{"compound": "rhombohedral Cd4Se5Zn", "space_group": "R3m", "system": "(11-20) facet", "method": "r2SCAN+rVV10", "surface energy [J/m²]": 0.45}